* wurtzite GaN [P63mc], Ge on Ga's site next to Mn on Ga's site, charge 0, spin 5/2, about C1 symmetry, nucleus: Ga with 4 N at 1.91 to 1.96 Å, 3.18 Å from the atom with the most spin, the lower in isotropic coupling's size of 2 such: DD-PBE0 on HSE06 geometries (remark: the isotropic part lacks core polarization) isotropic hyperfine parameter a(⁶⁹Ga) 9.11 MHz, ⁶⁹Ga anisotropic hyperfine parameter b (A∥ = a + 2b) 0.64 MHz